{"compound": "AlN (aluminum nitride)", "system": "Sc–Li defect pair (Sc_Al–Li_Al), charge -1, spin 1/2, about Cs symmetry, nucleus: N with 3 Al at 1.82 to 1.85 Å and 1 Li at 1.95 Å, 3.21 Å from the atom with the most spin, mean of 2 alike", "method": "r2SCAN on HSE06 geometries", "remark": "the sign means little, as η is near 1", "quadrupole coupling eQVzz/h of ¹⁴N [MHz]": 0.56}